compound, symmetry, method, result
ordered Ba₀.₅Sr₀.₅Y₂CuO₅, Pmc2₁, r²SCAN+U, "electrons per atom (filled shells, O 2p) 5.1; band centre from the valence band top (filled shells, O 2p) -1.98 eV"
K3Ac(BO3)2, P-3m1, r²SCAN, "electrons per atom (filled shells, K 3p) 5.9; band centre from the valence band top (filled shells, K 3p) -12.77 eV; electrons per atom (filled shells, Ac 6d) 1.1; band centre from the valence band top (filled shells, Ac 6d) -3.00 eV; electrons per atom (filled shells, Ac 5f) 0.5; band centre from the valence band top (filled shells, Ac 5f) -2.24 eV"
BaSr₄Ga₂, Cmmm, r²SCAN, "electrons per atom (filled shells, Ba 5p) 6.0; band centre from the Fermi level (filled shells, Ba 5p) -14.40 eV; electrons per atom (filled shells, Ga 4s) 1.5; band centre from the Fermi level (filled shells, Ga 4s) -5.81 eV; electrons per atom (filled shells, Ga 4p) 3.0; band centre from the Fermi level (filled shells, Ga 4p) -1.29 eV"
Rb2GeBr2F4, I4/mmm, r²SCAN+rVV10, "electrons per atom (filled shells, Rb 4p) 6.0; band centre from the valence band top (filled shells, Rb 4p) -8.00 eV; electrons per atom (filled shells, Ge 4s) 0.7; band centre from the valence band top (filled shells, Ge 4s) -7.58 eV; electrons per atom (filled shells, Ge 4p) 0.9; band centre from the valence band top (filled shells, Ge 4p) -4.22 eV"
L12 TaIr₃, Pm3̄m, r²SCAN, "electrons per atom (filled shells, Ta 5d) 3.8; band centre from the Fermi level (filled shells, Ta 5d) -3.94 eV; electrons per atom (filled shells, Ir 5d) 7.9; band centre from the Fermi level (filled shells, Ir 5d) -3.68 eV"
Hf₂NbGe, P4/mmm, r²SCAN, "electrons per atom (filled shells, Hf 5d) 3.0; band centre from the Fermi level (filled shells, Hf 5d) -1.80 eV; electrons per atom (filled shells, Nb 4d) 4.3; band centre from the Fermi level (filled shells, Nb 4d) -1.36 eV; electrons per atom (filled shells, Ge 4s) 1.3; band centre from the Fermi level (filled shells, Ge 4s) -9.03 eV"
C15H6F4INO, P21, r²SCAN+rVV10, "electrons per atom (filled shells, C 2p) 2.5; band centre from the valence band top (filled shells, C 2p) -5.17 eV; electrons per atom (filled shells, H 1s) 0.7; band centre from the valence band top (filled shells, H 1s) -5.75 eV; electrons per atom (filled shells, O 2p) 4.1; band centre from the valence band top (filled shells, O 2p) -5.49 eV"
MgRhGa₂, Cmcm, r²SCAN, "electrons per atom (filled shells, Rh 4d) 8.5; band centre from the Fermi level (filled shells, Rh 4d) -2.74 eV; electrons per atom (filled shells, Ga 4s) 1.2; band centre from the Fermi level (filled shells, Ga 4s) -6.52 eV; electrons per atom (filled shells, Ga 4p) 2.4; band centre from the Fermi level (filled shells, Ga 4p) -3.53 eV"